First-principles data

LAK on r²SCAN geometries run on a-InGaZnO4 (low density, 4.75 g/cc), In atom (neighbours O at 2.01, 2.02, 2.16 and 2.63 Å; nearest metal Ga at 2.81 Å; 2.08 Å from the defect) at an O vacancy (charge +1; the missing O was bonded to 2 In and 1 Ga; nearest metals Ga at 1.8 Å, In at 2.1 Å, Zn at 3.3 Å, In at 3.5 Å and In at 3.7 Å) (remark: a learned potential made the glass; this form is never the stable one in HSE06) finished: s-projected atomic spin population (PAW sphere) = 0.042 electrons, n_p↑ − n_p↓ within the atomic PAW sphere = 0.061 electrons, spin-up minus spin-down d occupation in the atom's PAW sphere = 0.011 electrons